monoclinic NbTe2 (space group C2/m) was studied in PBE, where its minimum nearest-neighbour distance equals 2.680 Å.
Within PBE+rVV10L, orthorhombic Mn₃Fe₂RuAs₃ (space group Amm2) is found to have a mean density of states in a window of roughly ±0.4 eV centred on EF of 0.571 states/eV per atom, a spin polarization ratio near the Fermi energy of -35.73 % and a largest atomic spin magnetic moment of 3.234 μ_B.
Within PBEsol, Y substituting for La in fcc La (space group Fm-3m) (1 in 27) (remark: doubtful) is found to have a substitution energy of 0.09 eV.
The (001) surface plane of α-cristobalite silicon dioxide (5.3 Å slab) was studied in LDA, where its calculated energy gap equals 3.30 eV. Measurements on bulk SiO2 (amorphous, fused silica) find a band gap of 9.0 eV (298 K).
A Cd-on-Ga substitution (Cd_Ga) in rhombohedral IGZO (InGaZnO₄) (space group R3m) (1 out of 4) was studied in r2SCAN (remark: doubtful: it includes the strain energy of another functional's geometry), where its substitution energy equals 4.07 eV.
The (010) surface plane of orthorhombic cobalt arsenide (CoAs) (space group Pnma) (6.9 Å slab) was studied in PBEsol, where its mean NN distance equals 2.265 Å, its vertical distance between the film's topmost and bottommost nuclei equals 5.344 Å and its minimum nearest-neighbour distance equals 2.234 Å.
Within LDA, the (11-20) surface of Ga3P2Sb (space group P3m1) (7.9 Å film) is found to have an E_vac − E_CBM of 4.35 eV.
trigonal BaCaRe₂H₁₈ (space group P3̄m1) was studied in PET-OMAD-S (machine-learned potential) (remark: doubtful: the cell and its end members may not have kept one structure), where its ΔE_mix vs. P63/mmc CaReH₉ and P63/mmc BaReH₉ equals 2.730 meV/atom.
trigonal Al₆N₃AsP₂ (space group P31m) was studied in PET-OMAD-S (machine-learned potential), where its atomic volume equals 15.3 Å^3/atom.
A 2D sheet of rhombohedral iron(II) chloride (FeCl₂) (space group R3̄m) (2L) was studied in rev-vdW-DF2, where its workfunction equals 5.69 eV.
The (010) surface plane of monoclinic Ni₂Cu₃Al₅ (space group Cm) (8.0 Å slab) was studied in r2SCAN, where its surface energy σ equals 1.68 J/m2.
Within PBEsol, rhombohedral Mg₂AsI (space group R3m) is found to have an a-axis length of 4.420 Å, a c lattice constant of 22.13 Å, a crystallographic density Dx of 3.332 g/cm³, a mean NN distance of 2.609 Å and a minimum nearest-neighbour distance of 2.470 Å.
Within rVV10, the (101̄0) surface plane of hexagonal hafnium mononitride (HfN) (space group P6₃/mmc) (10.9 Å slab) (remark: doubtful: it includes the strain energy of another functional's geometry) is found to have a surface energy σ of 2.30 J/m2.
Within PBE, tetragonal LuCoMnSi₂ (space group I4̄m2) is found to have a formation enthalpy of -0.67 eV atom⁻¹.
Within r2SCAN, a 2D sheet of ordered PbSe₀.₇₅S₀.₂₅ is found to have an E_vac − E_CBM of 2.86 eV.
Ca2Pd3Ge (space group R-3m) was studied in PBEsol, where its mean density of states in a window of roughly ±0.4 eV centred on EF equals 0.364 states/eV per atom.